Calculated properties

Formula & Symmetry & System & Functional & Remark & Result & expt. \\
\hline
Heusler Co2MnGa & - & - & PBEsol & - & density of states N(E) averaged over approximately E_F ± 0.2 eV 0.555 states/eV per atom; mean Fermi speed 1.888 10⁵ m/s; near-E_F spin polarization 75.31 %; shear modulus (VRH average) 96.00 GPa; Hill-averaged Young's modulus 251.3 GPa; elastic modulus C11 278.1 GPa & - \\
CdP4 & P21/c & - & AM05 & doubtful: it includes the strain energy of another functional's geometry & ΔH_f -0.08 eV/atom & - \\
Pb2ZrGeO6 & Amm2 & - & LDA & - & m_e* 0.70 mₑ & - \\
TaSi3C4 & P3m1 & - & PBEsol & - & density of states N(E) averaged over approximately E_F ± 0.4 eV 0.157 states/eV per atom & - \\
InGaPSb & R3m & +3% uniaxial strain along [11-20] & PBE & - & density of states N(E) averaged over approximately E_F ± 0.2 eV 0.151 states/eV per atom; mean Fermi speed 3.415 10⁵ m/s; E_strain 3.830 meV per atom; uniaxial stress σ (positive in tension) 1.481 GPa & - \\
ZnGeSi2N4 & I-4 & at p = 1.5 GPa & MACE-MPA-0 (machine-learned potential) & - & average volume per atom 11.5 Å³ per atom & - \\
Bi2In2Se3TeS2 & - & 2D form & HSE06@PBE & - & calculated E_g (direct) 2.041 eV & - \\
ZrMoN2 & P-6 & - & PET-OMat-S (machine-learned potential) & - & ΔH_f -1.03 eV/atom & - \\
TiSiO4 & Imm2 & - & TPSS & - & average volume per atom 21.5 Å³ per atom & - \\
ScSbSeTe2 & - & sheet & PBE & - & mean NN distance 2.903 angstrom; thickness between the outermost atoms 6.885 angstrom; lattice constant a 4.132 angstrom; average Sc-site bond length (6 nearest neighbors) 2.873 angstrom & - \\
Cu2TlInSe4 & I-4 & +1.2% strain applied along the [001] axis & PET-OMAD-S (machine-learned potential) & - & E_strain 0.319 meV per atom; uniaxial stress σ (positive in tension) 0.362 GPa & - \\
1T-TiSe2 & - & under biaxial strain of -3.6% in the (0001) plane & r2SCAN+rVV10 & - & lowest q = 0 optical phonon frequency ν_opt (minus sign if imaginary) 144.3 1/cm & - \\
Ru2B3 & P63/mmc & -0.5% biaxial strain in the (0001) plane & PET-MAD-S 1.6 (machine-learned potential) & - & E_strain 0.881 meV per atom; mean in-plane normal stress in the tension-positive convention -3.006 GPa & - \\
CaPbNb2O6 & P4/mmm & - & PBEsol & - & density of states N(E) averaged over approximately E_F ± 0.2 eV 0.344 states/eV per atom & - \\
Zn2SSe & P-4m2 & -0.5% uniaxial strain along [100] & PBEsol & - & lowest q = 0 optical phonon frequency ν_opt (minus sign if imaginary) 69.57 1/cm & - \\
TaWCN & Cm & - & PBEsol & - & ΔH_f -0.71 eV/atom & - \\
SnGe7 & P-43m & - & PBE & - & ρ_calc 5.124 g cm⁻³; mean NN distance 2.533 angstrom; lattice constant a 5.879 angstrom; average Ge-site bond length (4 nearest neighbors) 2.535 angstrom & - \\
CuIn4 & C2/m & - & PET-MAD-S 1.6 (machine-learned potential) & doubtful: it relaxed to a cell whose proportions differ from the given one's by over 8% & shear modulus (VRH average) 4.43 GPa; Hill-averaged Young's modulus 12.89 GPa; ν (Hill average) 0.454; isotropic aggregate V_P 2.631 km/s; polycrystalline transverse sound velocity 0.761 km/s; elastic Debye temperature θ_D 91.24 K & - \\
ZrHfO4 & Pmc21 & lattice fixed to that of ZrTiO4 & PBEsol & - & mean NN distance 1.965 angstrom; average Hf-site bond length (5 nearest neighbors) 2.012 angstrom & - \\
NiCuSe2S2 & P2/m & sheared by +4.5% between the [010] and [100] axes & PBEsol & - & density of states N(E) averaged over approximately E_F ± 0.2 eV 0.548 states/eV per atom; E_strain 1.690 meV per atom; τ_shear 0.671 GPa & - \\
V2H & C222 & - & LDA & doubtful: it includes the strain energy of another functional's geometry & ΔH_f -0.23 eV/atom & - \\
WMoSe4 & P-3m1 & - & vdW-DF-C09 & doubtful: it includes the strain energy of another functional's geometry & ΔH_f -0.59 eV/atom & - \\
LiScF4 & R-3m & - & SevenNet-0 (machine-learned potential) & without LO-TO splitting & ω_max(Γ) 470 1/cm & - \\
GeSc2Te4 & Cmme & - & PBEsol & - & total-energy difference E − E(ordered I-4m2) 7.850 meV per atom & - \\
La2HgSnO6 & R-3 & - & PBE & - & m_e* 0.49 mₑ & - \\
TaNbO4 & P21/c & - & SevenNet-0 (machine-learned potential) & - & K_0 213 GPa & - \\
Hf3Si3N8 & Pm & - & PBE & doubtful & harmonic mean of the directional hole effective masses 1.712 mₑ & - \\
rock-salt GdN & - & at p = 4 GPa & PBEsol & - & lattice constant a 4.886 angstrom; ρ_calc 9.755 g cm⁻³; mean NN distance 2.443 angstrom; shortest center-to-vertex distance in the Gd coordination polyhedron 2.443 angstrom; longest Gd–X distance (X = first-shell neighbor) 2.443 angstrom; volumetric strain -2.354 % & GdN (Fm-3m) at ambient pressure: a = 4.999 Å; GdN (NaCl type, Fm-3m) at ambient pressure: density 9.105 g/cm³ \\
W2Mo2SeTe7 & Pm & - & rev-vdW-DF2 & - & density of states N(E) averaged over approximately E_F ± 0.4 eV 0.306 states/eV per atom & - \\
W3Mo & R-3m & +2% (0001) biaxial strain, out-of-plane dimension fixed & r²SCAN & - & mean NN distance 2.745 angstrom; shortest center-to-vertex distance in the W coordination polyhedron 2.745 angstrom; longest W–X distance (X = first-shell neighbor) 2.793 angstrom & - \\
MgPd3 & Cmmm & -2.4% strain applied along the [001] axis & PBE & - & uniaxial stress σ (positive in tension) -2.154 GPa & - \\
FeCoPt & P3m1 & - & PBEsol & - & average volume per atom 12.6 Å³ per atom & - \\